| Crystal | Space group | System | experiment | Theory | Remark | Average electron effective mass [m_0] |
|---|---|---|---|---|---|---|
| W3MoS8 | Imm2 | under an applied pressure of 4 GPa | - | LDA | doubtful | 0.45 |
| GaAl4PAs4 | R3m | same cell size and shape as InAl4PAs4 | - | HLE17 | - | 0.11 |
| wurtzite ZnSe | P63mc | +3% axial strain along [11-20] at fixed cross-section | unstrained ZnSe (F-43m): electron mass = 0.16 m_e (298 K, density-of-states) | GLLB-SC | - | 0.11 |
| CsLuCl2Br2 | R3m | - | - | r2SCAN | doubtful | 1.79 |
| YTaN2O | Pmc21 | at 10 GPa | - | HSE06 | - | 1.22 |
| Lu2InGa2N5 | I4mm | - | - | SOGGA11 | - | 0.22 |
| SrAl2ZrO6 | R32 | - | - | PBEsol | - | 1.79 |
| MnTiF6 | P-1 | (010) plane strained biaxially by -3%, remaining dimensions unchanged | - | r2SCAN | doubtful | 6.58 |
| C4H4S2 | P21 | - | - | HLE17 | doubtful | 7.68 |
| K2LaNb5O15 | P4/mbm | biaxially strained by -3.6% in the (001) plane | - | r2SCAN | - | 0.73 |
| Zn2OCl2 | Fddd | +1.5% [001] uniaxial strain | - | PBEsol | - | 0.29 |
| Zn2SnHfO6 | R3 | - | - | r2SCAN | - | 0.31 |
| MgCdIn4Se8 | R3m | - | - | HSE06 | - | 0.08 |
| C10H6Te2 | P-1 | (001) plane strained biaxially by -3.6%, remaining dimensions unchanged | - | r2SCAN+D4+SOC | - | 1.60 |
| Cd3HgZn4Se8 | R3m | at 6 GPa | - | r2SCAN | - | 0.10 |
| Zn5SeTe4 | Cm | - | - | r2SCAN | - | 0.12 |
| Ag3GeF7 | R3m | - | - | r2SCAN | - | 0.47 |
| KNaBeGeBr6 | R3 | - | - | HSE06 | - | 0.98 |
| GaNbO4 | C2/m | biaxially strained by +4.5% in the (001) plane | - | r2SCAN | doubtful | 1.49 |
| PbCO3 | Pmmn | under an applied pressure of 4 GPa | - | rev-vdW-DF2 | - | 1.36 |
| C16H11N3 | P-1 | under an applied pressure of 1 GPa | - | r2SCAN | doubtful | 5.88 |
| Br3F | Cmc21 | at 6 GPa | - | LDA | - | 0.40 |
| ZnMn2TiO6 | R3 | -1.5% biaxial strain in the (0001) plane | - | r2SCAN | doubtful | 2.05 |
| C4H10N2S4 | P21/c | +4.5% shear strain between [010] and [001] | - | r2SCAN+D3(BJ) | - | 1.32 |
| In3Y4BN8 | P3m1 | under an applied pressure of 10 GPa | - | HSE06 | - | 0.19 |
| Sr3Al2O6 | I4/mmm | - | - | PBEsol+D3(BJ) | - | 0.55 |
| Al2Te2S3 | C2/m | same cell size and shape as Ga2Te2S3 | - | PBEsol+D3 | doubtful: it relaxed to a cell whose proportions differ from the given one's by over 8% | 0.18 |
| cubic perovskite RbCaH3 | - | biaxially strained by +1.6% in the (001) plane | - | PBEsol+D3(BJ) | doubtful | 0.46 |
| LaBi2O4Cl | P4/mmm | biaxially strained by -0.5% in the (001) plane | - | r2SCAN | - | 0.30 |
| CsRbSb2O5 | P1 | same cell size and shape as CsRbBi2O5 | - | MS-PBEl | - | 1.67 |
| Ag4Ge2S4TeSe | Cm | biaxially strained by +1% in the (001) plane | - | r2SCAN | - | 0.14 |
| CuMgAlSe3 | Cm | - | - | SG4 | - | 0.13 |